First-principles data

At the r2SCAN meta-GGA level, a (100) film of Y5P4S (about 9 Å thick ({310} on the underlying cubic axes), with La for the outermost Y) shows a density of states within about 0.2 eV of the Fermi level of 0.221 states/eV per atom.

At the r2SCAN meta-GGA level, the (11-20) surface of SrCuBi (R3m) (4.6 Å film) shows a density of states within about 0.2 eV of the Fermi level of 0.103 states/eV per atom.

According to r2SCAN meta-GGA, Au2Ag3 (C2/m) has a density of states within about 0.2 eV of the Fermi level of 0.249 states/eV per atom.

At the r2SCAN meta-GGA level, the (100) surface of Sc$_{2}$Ni$_{2}$Si (Immm) (slab thickness = 7.8 Å) shows a density of states within about 0.2 eV of the Fermi level of 0.734 states/eV per atom.

At the HSE06 hybrid DFT level, the (100) surface of UNi2As2 (P4/nmm) (8.3 Å film) shows a density of states within about 0.2 eV of the Fermi level of 0.220 states/eV per atom, a spin polarisation near the Fermi level of 28.37 % and a largest spin moment on one atom of 2.432 μB.

According to MGGAC, YScSb$_{2}$ (Pmmn) has a density of states within about 0.2 eV of the Fermi level of 0.095 states/eV per atom.

According to DFT (PBEsol), the (11$\bar{2}$0) surface of Y$_{4}$N$_{3}$ (R$\bar{3}$m) (slab thickness = 3.5 Å) has a density of states within about 0.2 eV of the Fermi level of 0.632 states/eV per atom.

According to HSE06 hybrid DFT, the (100) surface of Mg2PtPd3 (Cmmm) (8.0 Å film) has a density of states within about 0.2 eV of the Fermi level of 0.401 states/eV per atom.

According to MS-B86bl, V5RuFe4 (P4/mmm) (remark: doubtful) has a density of states within about 0.2 eV of the Fermi level of 1.019 states/eV per atom, a spin polarisation near the Fermi level of 40.61 % and a largest spin moment on one atom of 1.457 μB.

According to GAM, the (010) surface of Sr$_{2}$Pt$_{2}$In (C2/c) (slab thickness = 5.9 Å) has a density of states within about 0.2 eV of the Fermi level of 0.587 states/eV per atom.

At the r2SCAN meta-GGA level, the (100) surface of Mg$_{2}$IrZn$_{2}$ (C2/c) (slab thickness = 9.1 Å) shows a density of states within about 0.2 eV of the Fermi level of 0.399 states/eV per atom.

At the OFR2 level, Sc$_{2}$Cu$_{2}$In (P4/mbm) shows a density of states within about 0.2 eV of the Fermi level of 0.745 states/eV per atom.